[r2SCAN+U] F7Fe4O (space group Cmc2_1, No. 36): mean Fe Bader volume = 9.3 Å^3, mean O Bader volume = 14.2 Å^3, mean F Bader volume = 13.3 Å^3
[r²SCAN] Ga5Y2Zn12 (space group R-3m, No. 166): mean Y Bader volume = 16.5 Å^3, mean Zn Bader volume = 15.8 Å^3, mean Ga Bader volume = 17.4 Å^3
[r²SCAN] Mg24Sc5 (space group I-43m, No. 217): mean Sc Bader volume = 18.1 Å^3, mean Mg Bader volume = 21.4 Å^3
[r²SCAN] iron ditelluride (space group Pa-3, No. 205): mean Fe Bader volume = 13.5 Å^3, mean Te Bader volume = 30.3 Å^3
[r²SCAN] Al9Hf2Ir3 (space group Cmcm, No. 63): mean Hf Bader volume = 15.7 Å^3, mean Ir Bader volume = 37.4 Å^3, mean Al Bader volume = 8.3 Å^3
[r²SCAN] AlCsHP (space group P6_3mc, No. 186): mean Cs Bader volume = 35.1 Å^3, mean Al Bader volume = 6.9 Å^3, mean P Bader volume = 38.8 Å^3, mean H Bader volume = 13.1 Å^3
[r²SCAN] manganese distannide (space group I4/mcm, No. 140): mean Mn Bader volume = 14.1 Å^3, mean Sn Bader volume = 24.6 Å^3
[r²SCAN] Nb2SbZr (space group Cmcm, No. 63): mean Zr Bader volume = 17.0 Å^3, mean Nb Bader volume = 18.1 Å^3, mean Sb Bader volume = 28.1 Å^3
[r2SCAN+rVV10] AgCl8Na3Tl4 (space group R-3m, No. 166): mean Na Bader volume = 9.2 Å^3, mean Tl Bader volume = 30.2 Å^3, mean Ag Bader volume = 20.1 Å^3, mean Cl Bader volume = 31.2 Å^3
[r2SCAN+U+rVV10] francisite-type BiBrCu3O8Se2: mean Bi Bader volume = 17.5 Å^3, mean Cu Bader volume = 10.4 Å^3, mean Se Bader volume = 16.0 Å^3, mean Br Bader volume = 35.1 Å^3, mean O Bader volume = 13.1 Å^3
[r²SCAN] GaIrTi6 (space group Pm-3, No. 200): mean Ti Bader volume = 12.7 Å^3, mean Ir Bader volume = 28.6 Å^3, mean Ga Bader volume = 22.8 Å^3
[r²SCAN] CaMg14Zr (space group P4/mmm, No. 123): mean Ca Bader volume = 16.6 Å^3, mean Mg Bader volume = 20.8 Å^3, mean Zr Bader volume = 64.4 Å^3